First-principles data

Within HSE06 on r2SCAN geometries, a Ga atom (neighbours O at 1.80, 1.81 and 1.85 Å; nearest metal In at 2.99 Å; 2.04 Å from the defect) at an O vacancy (charge +1; the missing O was bonded to 3 In and 1 Ga; nearest metals In at 1.8 Å, Ga at 2.0 Å, In at 2.5 Å, In at 2.6 Å and Zn at 3.2 Å) in low-density a-InGaZnO4 (ρ = 5.53 g/cm³) (remark: a learned potential made the glass; this form is never the stable one in HSE06) is found to have a s-orbital spin population in the atom's PAW sphere of 0.033 electrons, an α minus β p-electron population in the atom's PAW sphere of 0.061 electrons and a d contribution to the atomic spin moment inside the PAW sphere of 0.016 electrons.
The band of the antisymmetric C-H stretch of CH2 bonded to two C (mixed with the antisymmetric C-H stretch of CH2 bonded to C and Si; one mode per cell) at the reacting site after the step O-H* + Si(nPr)(OMe)3 → O-Si(nPr)(OMe)2* + MeOH on amorphous SiO2 with 4.1 OH per nm² (1.5 nm² cell) was studied in r2SCAN+rVV10 (remark: one small patch, and a learned potential made the glass; the product may have lower forms), where its average length of the bonds undergoing the stretching vibration equals 1.096 Å, its Cartesian harmonic force constant k coupling the two atoms along their bond equals 28.9 eV/Å² and its contrib. of named motion to band equals 59 %.
The band of the antisymmetric deformation of CH3 bonded to N (mixed with the umbrella of CH3 bonded to N; the higher in wavenumber of 2 such; 15 modes per cell) at the reacting site after the step Hf(NMe2)4 → Hf(NMe2)3* + NMe2* on uncovered (0001) face of ruthenium (cell covering 1.0 square nanometres) was studied in r2SCAN+rVV10 (remark: such values missed their lab check in r2SCAN+rVV10; the product may have lower forms), where its position of the band's lowest-lying mode in the harmonic approximation equals 1412 cm⁻¹ and its harmonic vibrational frequency of the band's highest mode equals 1500 cm⁻¹.